Simulation summary

Compound & Symmetry & System & Theory & Result \\
\hline
ZnS(001) & No. 136 & 3.8 Å thick film & r2SCAN & mean nearest-neighbour (NN) spacing 2.197 Å; height difference between the highest and lowest nuclei in the film 2.259 Å; minimum nearest-neighbour distance 2.197 Å \\
W2Mo(001) & No. 139 & 9.5 Å thick film & optB88-vdW & work function φ 4.43 eV \\